{"formula": "substitutional O at the Ru site 2.2 Å below the Ru/Si-terminated (110) surface of CsCl-type RuSi", "case": "off-site relaxation of O", "xc": "BEEF-vdW on rescaled rev-vdW-DF2 geometries", "remark": "the same calculation in rev-vdW-DF2 missed its lab check on pure metals; metastable, as the impurity lies over 1 eV lower away from the site", "energy to replace one ruthenium atom with oxygen, using gaseous H₂O minus H₂ as the source and solid ruthenium as the sink [eV]": 3.53, "ΔE_seg (this site minus the equivalent site at 4.2 Å depth) [eV]": -0.37}
{"formula": "Si-N cleavage reaction in silicon nitride wet etching by aqueous H₂PO₄⁻ (model cluster Si(NH₂)₂(OH)-NHSiH₃)", "case": "3 extra explicit H2O, [etchant] = 1 M, associative pathway", "xc": "ωB97M-V/SMD//B3LYP-D4", "remark": "this method missed its lab check; the vibrations don't confirm a saddle", "ΔG(TS3, Si–N cleavage) vs. separated reactants at 25 °C [kJ/mol]": 1.6}
{"formula": "Pca2_1 HfO₂ (011) slab in vacuum (8 cation layers)", "case": "polar axis: c, supercell: 1×2, negative-to-positive face transfer: 1 O²⁻ per 74 Å²", "xc": "r2SCAN+rVV10", "remark": "not checked against measurements", "effective coordination number (ECoN) of cation layer 1 from the positive polar face": 5.2, "effective coordination number (ECoN) of cation layer 2 from the positive polar face": 6.8, "effective coordination number (ECoN) of cation layer 3 from the positive polar face": 6.9, "effective coordination number (ECoN) of cation layer 4 from the positive polar face": 6.8, "effective coordination number (ECoN) of cation layer 5 from the positive polar face": 6.8, "effective coordination number (ECoN) of cation layer 6 from the positive polar face": 6.6}
{"formula": "In₃Zr", "sg": "I4/mmm, #139", "case": "at the r2SCAN equilibrium geometry", "xc": "r2SCAN + Boltzmann transport with a constant relaxation time", "remark": "this method missed its lab check on Hall coefficients for a constant mean free path; so anisotropic that a polycrystal's value can lie far from the mean", "normal Hall coefficient at 295 K (low field along a, negative for n-type conduction) [×10⁻¹⁰ m³/C]": -6.51, "low-field ordinary RH (295 K, H ∥ c) [×10⁻¹⁰ m³/C]": -3.68, "orientationally averaged weak-field ordinary Hall coefficient at 295 K [×10⁻¹⁰ m³/C]": -5.57}
{"formula": "a-Si₃N₄ with 4.3 NH₂/nm² and 4.3 NH/nm²", "case": "etch step (*N)2(*NH)SiF + H2O(g) → (*N)(*NH)SiF(OH) + *NH (H2O breaking the Si-N back bond (to *N)), site: Si, initial bonds: F 1.61 Å, N 1.70 Å, N 1.78 Å, N 1.82 Å, bond broken: 1.82 Å, cell area: 1.16 nm²", "xc": "transition-state theory on RPBE//r2SCAN+rVV10", "remark": "r2SCAN+rVV10 missed its lab check on barriers; its edge-sharing tetrahedra may be unusually reactive; one patch of a glass that a learned potential made; one site of one small amorphous model; the surface is metastable, as it has a lower form", "log10 of the elementary-step rate per free surface site in s⁻¹ from the gas at p = 1 Torr and T = 250 °C": -11.5, "log10 of the elementary-step rate per free surface site in s⁻¹ from the gas at p = 1 Torr and T = 600 °C": -6.2, "log10 of the rate constant in s⁻¹ for passage from the adsorbed state through the TS at 25 °C": -15.7, "log10 of the rate constant in s⁻¹ for passage from the adsorbed state through the TS at 250 °C": -4.1, "log10 of the rate constant in s⁻¹ for passage from the adsorbed state through the TS at 600 °C": 2.0}
{"formula": "GaAs (gallium arsenide)", "case": "Ti interstitial migration, path: the lowest for long-range travel, charge +1", "xc": "HSE06", "remark": "the same calculation in r2SCAN missed its lab check", "volume of migration, defined as +∂Em/∂p [Å3]": 11.5, "biaxial strain sensitivity of the activation energy for migration, (001) plane, tension positive, signed minimum over orientations [meV/%]": -62, "highest slope of migration energy vs. tensile biaxial strain in the (001) plane among hop orientations [meV/%]": -55, "(∂Em/∂ε)_min over orientations, uniaxial stress along [110], tension positive [meV/%]": -56, "(∂Em/∂ε)_max over orientations, uniaxial stress along [110], tension positive [meV/%]": 2}
{"formula": "splitting of Si(OSiH₃)(OH)₂-OSiH₃ (model cluster for SiO₂) at its Si–O bond by the HF₂⁻ anion together with the NH₄⁺ cation in aqueous medium", "case": "3 additional explicit water molecules, 1 M preassociated etchant, associative pathway", "xc": "ωB97M-V/SMD//B3LYP-D4", "remark": "this method missed its lab check", "ΔG‡ component at 25 °C from the electronic energy in vacuum [kJ/mol]": -36.6, "solvation contribution to the Gibbs free energy of activation (implicit solvent, 25 °C) [kJ/mol]": 13.9, "vibrational zero-point term in the activation Gibbs energy at T = 25 °C [kJ/mol]": 15.6, "ΔH_therm contribution to ΔG‡(25 °C) [kJ/mol]": -4.8, "entropy correction (-TΔS) to the Gibbs activation energy at 25 °C [kJ/mol]": 66.7}
{"formula": "water attack facilitated by H₃PO₄(aq) on the SiN_x model cluster Si(NHSiH₃)F₂-NHSiH₃ with rupture of the Si–N bond", "case": "3 extra explicit H2O, [etchant] = 1 M, associative pathway", "xc": "ωB97M-V/C-PCM//B3LYP-D4", "remark": "this method missed its lab check", "Gibbs energy ΔG at 25 °C of the third intermediate (an adduct) referenced to infinitely separated reactants [kJ/mol]": 19.1, "free energy of the fourth transition state (forming the Si–O bond) with respect to the isolated reactants at 25 °C [kJ/mol]": 40.1, "free energy of the adduct INT4 relative to the isolated reactants at 25 °C [kJ/mol]": -8.3, "ΔG(INT5, adduct) at 25 °C relative to separated reactants [kJ/mol]": -33.0, "Gibbs energy of the sixth transition state relative to the separated reactants (Si-O breaks and 3 H transfers, 25 °C) [kJ/mol]": 41.6, "relative Gibbs energy of adduct IM6 at 25 °C (separated reactants = 0) [kJ/mol]": 16.6}
{"formula": "gas-phase fragmentation of the SiClI₂⁻ anion to SiClI⁻ and atomic iodine", "xc": "ωB97M-V//ωB97X-D3(BJ)", "remark": "not checked against measurements", "dissociation energy (T = 0 K) [eV]": 3.14}
{"formula": "CH⁺ + H + 2e⁻ channel in electron ionization of gaseous CH₂", "xc": "CCSD(T)//ωB97X-D3(BJ)", "remark": "not checked against measurements", "minimum energy thermochemically required for the reaction at 0 K [eV]": 14.87}
{"formula": "NiAl (nickel monoaluminide)", "sg": "Pm-3m, #221", "case": "(3 3 -1) surface plane, vicinal of (110), no reconstruction, 2nd-lowest-energy step termination at mid-range μ in PBEsol, lowest CN = 7 (Ni), Al step excess of −0.5 atoms per period over bulk and terrace contributions", "xc": "LDA on rescaled PBEsol geometries", "remark": "not checked against measurements", "γ_surf (chemical potentials midway between the pure elements' limits) [J m⁻²]": 2.28}
{"formula": "CuLaSb₂", "sg": "P4/nmm, #129", "case": "at the r2SCAN equilibrium geometry", "xc": "HSE06", "remark": "without dispersion, so weakly bound layers or chains may lie too far apart", "ballistic-limit conductance per cross-sectional area, current crossing the (001) plane [×10¹⁵ S/m²]": 0.0983, "ballistic-limit conductance per cross-sectional area, current crossing the (100) plane [×10¹⁵ S/m²]": 0.446, "ballistic-limit conductance per cross-sectional area, current crossing the (110) plane [×10¹⁵ S/m²]": 0.390, "ballistic-limit conductance per cross-sectional area, current crossing the (101) plane [×10¹⁵ S/m²]": 0.414, "ballistic-limit conductance per cross-sectional area, current crossing the (111) plane [×10¹⁵ S/m²]": 0.376}